At the r²SCAN level, a Ti dopant on an In site paired with a Si dopant on an In site in bixbyite In2O3 (space group Ia-3) (charge +2, C1 symmetry, local vibrational mode: the 5th highest of 5 found about its light atoms) (remark: its lab check passed, but had no case like this) shows a ²⁸Si→³⁰Si isotope shift of the harmonic frequency for the defect's Si atom of -2.7 1/cm and a harmonic isotopic shift on replacing a nearby ¹⁶O with ¹⁸O of -14.0 1/cm.